Simulation summary

Y6Sn3N2 (I4/mmm) was studied in DFT (PBEsol), where its atomic volume equals 24.1 Å^3/atom.